Simulation summary

We ran HSE06 hybrid DFT on a Hf atom (bonded to 5 O at 1.90 to 2.14 Å; 2.4 Å from the defect's centre; 0.6 Å into the amorphous HfO2 from the interface) at an O vacancy (charge +2; 2.7 Å into the amorphous HfO2 from the interface) in a stack of amorphous SiO2 with an amorphous HfO2 overlayer (remark: one small model of the interface; includes a wider rearrangement of the stack) and found that its intrinsic-atomic-orbital (IAO) charge of Hf (ground state) is 1.62 e.

We ran HSE06 hybrid DFT on a Hf atom (bonded to 6 O at 2.05 to 2.28 Å and 1 Si at 2.99 Å; 2.0 Å from the defect's centre; 1.4 Å into the orthorhombic Hf0.5Zr0.5O2 from the interface) at an O vacancy (charge 0; 0.3 Å into the orthorhombic Hf0.5Zr0.5O2 from the interface) in a stack of orthorhombic Hf0.5Zr0.5O2(100) on amorphous SiO2 (remark: one small model of the interface; the alloy is an ordered stand-in) and found that its intrinsic-atomic-orbital (IAO) charge of Hf (ground state) is 1.43 e.